First-principles data

1. IrLaBa<sub>2</sub>O<sub>6</sub> (R-3): HSE06 magnetization M 0.20 μ_B/atom